First-principles data

Within DFT (r2SCAN), WMoN2 (Cc) (+0.5% biaxial strain in the (010) plane) is found to have an average volume per atom of 10.2 Å3/atom.
In2SeS (P-6m2, #187) ((0001)-plane biaxial strain: +3%) was studied in PET-MAD-S 1.6+D3(BJ) (machine-learned potential), where its lowest optical phonon frequency at Γ (imaginary shown as negative) equals 21.80 cm-1.
Within DFT (LDA), Cd3Zn3STe5 (Cm, #8) ((001)-plane biaxial strain: -0.5%) is found to have a hole conductivity effective mass (directional harmonic mean) of 0.192 m_e, a strain energy Es of 0.417 meV atom⁻¹ and an average in-plane stress (tensile positive) of -0.472 GPa.
Within DFT (LDA), Bi2SbS3 (P-3m1, #164) (under 1 GPa) is found to have a unit-cell edge length a of 4.377 angstrom, a c-axis lattice parameter of 8.194 angstrom, a density ρ of 7.768 g/cm3 and an average nearest-neighbor distance ⟨dNN⟩ of 2.863 angstrom.
W3MoS3Se5 (Cm, #8) ((100)-plane biaxial strain: -1.6%) was studied in GFN1-xTB (tight binding), where its average volume per atom equals 17.8 Å3/atom.
Within vdW-DF-cx, LiNbSe3 (R-3c) (at 1 GPa) is found to have a DOS within ~0.2 eV of EF of 0.160 states/eV per atom.
MgZn2S3 (Pmm2, #25) was studied in SevenNet-0 (machine-learned potential), where its average volume per atom equals 21.2 Å3/atom.
ScGaZnO4 (R3m, #160) was studied in DFT (PBE), where its average volume per atom equals 11.7 Å3/atom.
Within PBE+D3(BJ), Al5P4As (Imm2, #44) (-3% strain along the [100] axis, no transverse cell relaxation) is found to have a hole conductivity effective mass (directional harmonic mean) of 0.420 m_e.
InGaO3 (Cm, #8) (uniaxial strain ∥ [010]: -1.2%) was studied in DFT (PBE), where its ⟨ε⊥⟩ equals 0.332 %.
Within PET-MAD-S 1.6 (machine-learned potential), Ta2Nb3C2N3 (Amm2) (-1% biaxial strain in the (001) plane) is found to have an average volume per atom of 11.0 Å3/atom.
GeSiO4 (C2, #5) (uniaxial strain ∥ [001]: +3%) was studied in DFT (r2SCAN), where its average volume per atom equals 16.7 Å3/atom.
Within DFT (PBEsol), NiCuAl2 (P4/mmm, #123) (using the RuCuAl2 cell parameters) (remark: doubtful: differences from other cells or methods may come from unequal k-meshes, smearings or other settings) is found to have a lowest optical phonon frequency at Γ (imaginary shown as negative) of 87.22 cm-1.
Within DFT (PBEsol), SrN2 (I4/mmm) (remark: without LO-TO splitting) is found to have an ω_max(Γ) of 1567 cm-1.
Within PET-OMat-S (machine-learned potential), Ru7Co (Pmmm, #47) is found to have an average volume per atom of 13.5 Å3/atom.
CdZnTe2 (P-4m2) (+1.2% biaxial strain in the (110) plane) was studied in bond-order (force field), where its lowest optical phonon frequency at Γ (imaginary shown as negative) equals 87.06 cm-1.